Computed values

- RhSi in Pnma, orthorhombic, P at a vacancy trap on the Si sublattice: DFT-r2SCAN (remark: not checked against measurements; the lowest interstitial has a host atom off its site, which may take a high barrier to reach; in the undisturbed crystal it would dissolve less, bind to vacancies more strongly and perhaps move faster) log10 of the vacancy concentration per host atom required to trap 50% of the P at 100 °C -72.6, log10 of the vacancy concentration per host atom required to trap 50% of the P at 400 °C -40.1, log10 of the vacancy concentration per host atom required to trap 50% of the P at 800 °C -25.1